Calculated properties

formula & case & theory & remark & C 1s binding energy shift relative to defect-free bulk in the initial-state approximation (single atom 0.8 Å from the defect centre) [eV] & initial-state C 1s core-level binding-energy shift relative to the perfect crystal, averaged over 2 atoms 2.5 Å from the defect center [eV] & initial-state C 1s core-level binding-energy shift relative to the perfect crystal, averaged over 3 atoms 3.0 Å from the defect center [eV] & initial-state C 1s core-level binding-energy shift relative to the perfect crystal, averaged over 2 atoms 3.1 Å from the defect center [eV] & initial-state C 1s core-level binding-energy shift relative to the perfect crystal, averaged over 2 atoms 3.5 Å from the defect center [eV] & C 1s binding energy shift relative to defect-free bulk in the initial-state approximation (single atom 3.7 Å from the defect centre) [eV] \\
\hline
4H-SiC & H–O defect pair (H$_{i}$–O$_{i}$), 4H structure, charge state +1, at the carbon site coordinated by 4 silicon atoms at 1.88 to 1.90 Å & r²SCAN & such values missed their lab check & 1.94 & 0.64 & 0.25 & 0.61 & 0.41 & 0.86 \\